Calculated properties

rev-vdW-DF2 predicts that Si3GeS4Se4 (space group Imm2) (remark: doubtful: it includes the strain energy of another functional's geometry) has an energy of mixing from SiSSe and GeSSe in the Cmmm structure of 1.750 meV/atom.